First-principles data

r2SCAN+U+rVV10 run on cesium rubidium vanadium bromide Cs₃Rb₃VBr₈ [#166] finished: electron band mass = 0.48 m₀
r2SCAN+rVV10 run on Y7C2NI12 [P-1] finished: energy separation between the two highest valence bands = 0.00 eV
r2SCAN run on Ba-Pd-In compound BaPdIn [#12] finished: real part of the dielectric function at 633 nm = -5.4, absorptive part ε2 of the complex permittivity for 633 nm light = 11
r2SCAN run on cesium technetium fluoride Cs₂TcF₆ [#164] finished: E above hull = 0.0 meV atom⁻¹, E_coh = 4.32 eV atom⁻¹, mass density = 4.68 g/cc
r2SCAN run on lanthanum rhodium arsenide LaRhAs [#194] finished: ⟨V_Bader⟩(La) = 21.4 Å3, ⟨V_Bader⟩(Rh) = 22.2 Å3, ⟨V_Bader⟩(As) = 22.5 Å3
r2SCAN run on BaFe2AsN2 [P21/m] finished: formation enthalpy = -0.5 eV atom⁻¹
r2SCAN run on nickel selenide Ni₉Se₈ [#225] finished: net spin moment = 0.2 μ_B/atom
r2SCAN+rVV10 run on potassium lithium neptunium bromide KLiNpBr₅ [#15] finished: theoretical minimum direct band gap = 1.80 eV, theoretical band-gap energy (incl. SOC) = 1.63 eV
r2SCAN run on Mg-Ti-Ru compound MgTi₄Ru₅ [#123] finished: Bader partial charge averaged over Mg sites = 1.57 e, Bader partial charge averaged over Ti sites = 1.44 e, Bader partial charge averaged over Ru sites = -1.46 e
r2SCAN+rVV10 run on FrHCl₂ [#71] finished: electron density-of-states effective mass = 0.44 m₀, NC (300 K) = 7.2e+18 per cm³, energy distance from the lowest conduction band to the next = 1.44 eV, mh* = 1.7 m₀, mh* (DOS) = 13 m₀, NV (300 K) = 1.2e+21 per cm³
r2SCAN run on Nb-Ni-Al compound NbNiAl [#74] finished: ρλ product along the least favorable axis = 23.6 ×10⁻¹⁶ Ω m²
r2SCAN run on lanthanum yttrium rhodium silicide LaYRh₄Si₄ [#123] finished: distance between the nearest rhodium and silicon atoms = 2.39 angstrom, distance between the nearest yttrium and silicon atoms = 3.13 angstrom, distance between the nearest lanthanum and silicon atoms = 3.20 angstrom